Computed values

gaseous Ir(SiH3)(CO), name: carbonyl(silyl)iridium / ωB97X-D3(BJ) / zero point energy (ZPE): 0.918 eV / lowest harmonic vibrational frequency: 96 1/cm / highest ν<sub>harm</sub>: 2232 1/cm
gaseous TaOF3⁻, doublet, anion of: trifluorooxotantalum / ωB97X-D3(BJ) / zero point energy (ZPE): 0.221 eV / lowest harmonic vibrational frequency: 144 1/cm / highest ν<sub>harm</sub>: 949 1/cm
gaseous MnH(CO)3⁺, sextet, cation of: tricarbonylhydridomanganese / ωB97X-D3(BJ) (remark: a ground state's spin is unsure) / zero point energy (ZPE): 0.710 eV / lowest harmonic vibrational frequency: 35 1/cm / highest ν<sub>harm</sub>: 2337 1/cm
gaseous WOCl4(OH2)⁺, doublet, cation of: aquatetrachlorooxotungsten / ωB97X-D3(BJ) / zero point energy (ZPE): 0.924 eV
gaseous AlBr3(py), name: tribromo(pyridine)aluminium / ωB97X-D3(BJ) / zero point energy (ZPE): 2.619 eV
gaseous BCl2(dmp)⁺, doublet, cation of: dichloro(3-dimethylaminopropyl)borane / ωB97X-D3(BJ) / zero point energy (ZPE): 4.837 eV
gaseous PhCHO⁺, doublet, cation of: benzaldehyde / ωB97X-D3(BJ) / zero point energy (ZPE): 2.941 eV
gaseous Si(SiH3)2⁺, doublet, cation of: bis(silyl)silicon / ωB97X-D3(BJ) / zero point energy (ZPE): 1.345 eV
gaseous Se(OEt)⁻, singlet, anion of: ethoxoselenium / ωB97X-D3(BJ) / zero point energy (ZPE): 1.890 eV
gaseous SnOF2⁺, doublet, cation of: difluorooxotin / ωB97X-D3(BJ) / zero point energy (ZPE): 0.161 eV
gaseous Ru(CO)3(PMe3)⁻, doublet, anion of: tricarbonyl(trimethylphosphine)ruthenium / ωB97X-D3(BJ) / zero point energy (ZPE): 3.786 eV
gaseous Ti(SiMe3)Cl3⁺, doublet, rearranged, cation of: trichloro(trimethylsilyl)titanium / ωB97X-D3(BJ) / zero point energy (ZPE): 3.191 eV
gaseous Pd(allyl)(NH2)⁺, doublet, cation of: (allyl)(amido)palladium / ωB97X-D3(BJ) / zero point energy (ZPE): 2.615 eV
gaseous GeH3Br, name: bromogermane / ωB97X-D3(BJ) / zero point energy (ZPE): 0.669 eV / lowest harmonic vibrational frequency: 321 1/cm / highest ν<sub>harm</sub>: 2220 1/cm
gaseous AlH2(OSiMe3), name: dihydrido(trimethylsiloxo)aluminium / ωB97X-D3(BJ) / zero point energy (ZPE): 3.528 eV
gaseous SiH2(C2H4)⁻, doublet, rearranged, anion of: (ethylene)dihydridosilicon / ωB97X-D3(BJ) (remark: the ion is at best metastable) / zero point energy (ZPE): 1.779 eV
gaseous GaCl(NMe2), name: chloro(dimethylamido)gallium / ωB97X-D3(BJ) / zero point energy (ZPE): 2.272 eV
gaseous Ga(NMe2)2⁻, singlet, anion of: bis(dimethylamido)gallium / ωB97X-D3(BJ) / zero point energy (ZPE): 4.379 eV
gaseous Ga(SiCl3)Cl2, name: dichloro(trichlorosilyl)gallium / ωB97X-D3(BJ) / zero point energy (ZPE): 0.249 eV / lowest harmonic vibrational frequency: 11 1/cm / highest ν<sub>harm</sub>: 616 1/cm
gaseous NbF2Cl3⁻, doublet, anion of: trichlorodifluoroniobium / ωB97X-D3(BJ) / zero point energy (ZPE): 0.211 eV / lowest harmonic vibrational frequency: 82 1/cm / highest ν<sub>harm</sub>: 651 1/cm
gaseous HfCl3(NC4H8), name: trichloro(pyrrolidino)hafnium / ωB97X-D3(BJ) / zero point energy (ZPE): 3.359 eV
gaseous Mo(cod)(CO)4, name: tetracarbonyl(1,5-cyclooctadiene)molybdenum / ωB97X-D3(BJ) / zero point energy (ZPE): 5.962 eV
gaseous SiMe(NH2)3⁺, doublet, cation of: triamino(methyl)silane / ωB97X-D3(BJ) / zero point energy (ZPE): 3.139 eV
gaseous Ni(EtCp)F, name: (ethylcyclopentadienyl)fluoronickel / ωB97X-D3(BJ) / zero point energy (ZPE): 3.897 eV